According to rev-vdW-DF2, MoOCl4* → MoOCl3* + Cl* on Mo(110) precovered with 5.3 NH/nm² (1.12 nm² cell) (remark: this method missed its lab check on clean surfaces' barriers; the layer rearranges into a higher form than its reference, and a lower one may exist; no saddle, as the path falls straight to the products; the top lies below the separated reactants or products) has a maximum energy along the proposed reaction path, relative to the gas-phase reactant of -5.74 eV. At the rev-vdW-DF2 level, O3* → O2* + O* on Rh(111) (remark: this method missed its lab check; it probably has a faster way to split; no saddle, as the path falls straight to the products; a reactant or product has no intact minimum) shows a maximum energy along the proposed reaction path, relative to the gas-phase reactant of -2.73 eV. According to r2SCAN+rVV10//rev-vdW-DF2, Zn(C2H5)2* dissociation into Zn(C2H5)* and C2H5* on Ru(0001) (remark: the same calculation in rev-vdW-DF2 missed its lab check; it probably has a faster way to split; no saddle was found on the path; a reactant or product has no intact minimum) has a maximum energy along the proposed reaction path, relative to the gas-phase reactant of -1.60 eV. According to RPBE//rev-vdW-DF2, the reaction Br2* → 2 Br* on Mo/Si-terminated tetragonal MoSi2(110) (remark: no saddle, as the path falls straight to the products; a reactant or product has no intact minimum) has a maximum energy along the proposed reaction path, relative to the gas-phase reactant of -2.52 eV.